Calculations on N₆TaW₅ (P3m1, trigonal) (on the lattice of TaNb5N6) with r²SCAN yield an average DOS within approximately ±0.4 eV of the Fermi level of 0.706 states/eV per atom.